Calculated properties

SnPb2S3 (space group P-3m1, no. 164) by PET-OMAD-S (machine-learned potential) -> incompressibility 53 GPa
PbSr2Ge3Sb3As (space group Cm, no. 8) by PBEsol -> incompressibility 41 GPa
RbKS (space group P42/mmc, no. 131) by PET-OMAD-S (machine-learned potential) -> incompressibility 19 GPa
Ag2SiS3 (space group Cmc21) by LDA -> incompressibility 70 GPa